Computed values

| Crystal | Space group | Case | Method | Formation energy per atom [eV atom⁻¹] |
|---|---|---|---|---|
| LiMnI4 | No. 10 | - | r2SCAN+U+rVV10 | -0.81 |
| Ca2Ru1.5Sb0.5O7 | No. 227 | random alloy | r2SCAN | -2.05 |
| Sc5S6 | No. 12 | - | r2SCAN | -2.21 |
| (Y0.75Lu0.25)2O3 | No. 206 | random alloy | r2SCAN | -3.87 |